## orthorhombic Sr₂RuIrIn₄ (space group Amm2)
DFT-r2SCAN results
shortest Ir–In bond length: 2.76 Å
shortest Ru–In bond length: 2.76 Å
shortest Sr–Ru bond length: 3.09 Å
shortest Sr–Ir bond length: 3.11 Å

## tetragonal FeAu₈ (space group I4/mmm)
DFT-r2SCAN results
shortest Fe–Au bond length: 2.83 Å
smallest gold–gold separation d_min: 2.84 Å

## hexagonal ZnGa₆Al₂ (space group P-6m2)
DFT-r2SCAN results
smallest gallium–gallium separation d_min: 2.64 Å
shortest Ga–Al bond length: 2.84 Å
shortest Zn–Ga bond length: 2.85 Å

## tetragonal Li₂RaGeS₄ (space group I-42m)
DFT-r2SCAN results
shortest Ge–S bond length: 2.22 Å
shortest Li–S bond length: 2.57 Å
shortest Ra–S bond length: 3.23 Å